Simulation summary

At the r2SCAN level, an O atom (bonded to 1 In and 2 Zn; 2.76 Å from the defect) at an O vacancy holding one H (charge +1; as H on metal; the missing O was bonded to 1 Ga and 3 Zn; nearest metals Ga at 1.7 Å, Zn at 2.0 Å, Zn at 2.3 Å, Zn at 2.6 Å and Ga at 3.8 Å) in a-InGaZnO4 at a low density of 4.75 g/cm³ (remark: such values missed their lab check; a learned potential made the glass) shows an oxygen-17 quadrupolar coupling C_Q of 5.71 MHz and an asymmetry parameter η of the electric field gradient tensor of 0.54.